Computed values

DFT-HSE06 gives the v(In)–Mo(In) pair in cubic In2O3 (charge +1, spin 1/2, on the In site with 6 O at a mean 2.18 Å and the In site with 6 O at a mean 2.19 Å, about C1 symmetry, nucleus: In with 6 O at 2.07 to 2.30 Å, 2.3 Å from the atom with the most spin) (remark: this charge is never the stable one; the isotropic part lacks core polarization) an A(¹¹⁵In) principal value (smallest in magnitude) of -144 MHz, an intermediate-magnitude principal value of the ¹¹⁵In hyperfine tensor of -146 MHz and a ¹¹⁵In hyperfine A-tensor eigenvalue with the largest absolute value of -150 MHz.